Computed values

r2SCAN molecular dynamics gives one impact of a neutral 75 eV Ar atom on adsorbate-free Mo(110) (incident along the normal, aimed at a point 0.1 Å from the middle of the widest gap between the top atoms, trajectory axis 1.56 Å from a surface-top Mo and 1.72 Å from another surface-top Mo, slab temperature 0 K, at maximum force on the projectile) (remark: one trajectory, not a mean) a total force on the impinging particle of 138.6 eV/Å, a projectile–nearest Mo distance of 1.31 angstrom, a projectile depth d below the host's uppermost atom (d < 0 above it) of 1.05 angstrom and a projectile KE of 11.26 eV.
HSE06 hybrid DFT predicts that V_O near the a-Al2O3/bixbyite-In2O3(001) interface (0.0 Å into the a-Al2O3 from interface 2) (remark: one site in one model; shallow levels aren't counted; includes a wider rearrangement of the stack; a lower structure may be missing) has a most stable charge state from the valence-band maximum to the conduction-band minimum of bixbyite In2O3 of 2 e.
DFT (PBEsol) predicts that a supported Pt_4 cluster on bare RuO2(110) (no reaction with the surface) (remark: the same calculation in r2SCAN+rVV10 missed its lab check; the slab's magnetism may be an artefact) has an energy of the heaped or upright form relative to the flat-lying form of 0.21 eV.
LAK on r2SCAN geometries predicts that an O atom (bonded to 1 Ga and 2 Zn; 3.11 Å from the defect) at interstitial H (charge +1; as a hydroxyl; nearest metals Zn at 2.4 Å, Zn at 2.5 Å, Zn at 2.5 Å, Zn at 2.6 Å and Zn at 2.6 Å) in amorphous Ga-Zn-O with Ga:Zn = 1:5 (remark: such values missed their lab check; a learned potential made the glass) has a ¹⁷O quadrupolar coupling constant C_Q of 5.64 MHz.
rev-vdW-DF2 gives the band of the antisymmetric Si-C stretch of CH3 bonded to Si (mixed with the rock of CH3 bonded to Si; skeletal bend at Si bonded to two C and two O; one mode per cell) at the reacting site after the step O-H* + SiMe3(OMe) → O-SiMe2(OMe)* + CH4 on α-cristobalite SiO2(101) with 4.9 single silanols per nm² (1.6 nm² cell) (remark: such values missed their lab check in r2SCAN+rVV10; the product may have lower forms) a harmonic wavenumber of 796 cm-1.
r2SCAN+rVV10 gives the reaction Si-Si + HCl → Si-Cl + H-Si of one molecule with one Si-Si bond in silicon-rich hydrogenated amorphous silicon nitride (SiN:H) with 13% H (modelled as Si52N56H16) (at one 2.43 Å bond picked for a low transition state, with the attacked Si bonded to 3 N and 1 Si, and the leaving Si to 1 H, 2 N and 1 Si at angles of 106°, 110° and 117° to the bond, with the molecule beside it, before it reacts) (remark: the glass is a bond-switching model) a Si···Si separation between the attacked centre and the departing atom of 2.43 angstrom, a distance between the attacked Si and the Cl of the molecule of 5.38 angstrom, a distance d(Cl–H) between the molecule's Cl and the H being transferred of 1.33 angstrom and a distance between the leaving Si and the transferred H of 3.70 angstrom.
r2SCAN meta-GGA predicts that an In atom (with a share of the trapped electrons; neighbours O at 2.09, 2.11 and 2.14 Å; nearest metal In at 2.76 Å; 1.99 Å from the defect) at an O vacancy with one H 3.4 Å away (charge -1; as H on metal; the missing O was bonded to 3 In and 1 Ga; the metals nearest to the vacant site are In at 1.5 Å, In at 2.0 Å, Ga at 2.2 Å, In at 3.3 Å and Ga at 3.6 Å) in amorphous In-Ga-O with In:Ga = 1:1 (remark: a learned potential made the glass; metals trap two of the electrons, and in HSE06 such forms are almost never as stable as charge +1) has a s-electron gain inside the atomic sphere vs. the same atom with no defect of 0.11.
r2SCAN-D4/SMD//B3LYP-D4 with no outer waters gives [WO2F2(OH)2]²⁻(aq) + H⁺(aq) + e⁻ ⇌ [WOF2(OH)3]²⁻(aq) (remark: the same calculation in ωB97M-V/SMD missed its lab check; the method's mean absolute error on like measurements is 0.26 V) a standard reduction potential E° versus the standard hydrogen electrode of -0.91 V.